Computed values

We ran RPBE on rescaled r2SCAN geometries on an interstitial chlorine atom in MoSi2 (moly disilicide) (I4/mmm) (alternative low-energy site, Cl kicks out a host Si atom and occupies its site, coordinated by 5 Mo and 5 Si, 0.22 Å from the nearest ideal Si position, with host Si displaced off-lattice) (remark: not checked against measurements) and found that its E − E_ref (no ZPE, ref. = most stable site in r2SCAN, with Cl adjacent to 2 Mo + 6 Si) is 0.25 eV.
When an interstitial bromine atom in IrSi (iridium monosilicide) (Pnma) (alternative low-energy site, Br kicks out a host Si atom and occupies its site, coordinated by 6 Ir and 2 Si, 0.14 Å from the nearest ideal Si position, with host Si displaced off-lattice) is calculated with r2SCAN+rVV10 on rescaled r2SCAN geometries (remark: not checked against measurements; the lowest interstitial has a host atom off its site, which may take a high barrier to reach; the small cell strains the interstitial, raising its energy), the E − E_ref (no ZPE, ref. = most stable site in r2SCAN, with Br adjacent to 6 Ir + 3 Si and host Si moved off-lattice) is 0.03 eV.